We ran DFT-HSE06 on triclinic Mn$_{2}$FePtNi$_{4}$Pd$_{4}$ in P1 (remark: doubtful: it includes the strain energy of another functional's geometry) and found that its ΔH$_{mix}$ relative to Mn$_{2}$FePtNi$_{8}$ (Cm) and Mn$_{2}$FePtPd$_{8}$ (Cm) is -15.16 meV atom⁻¹.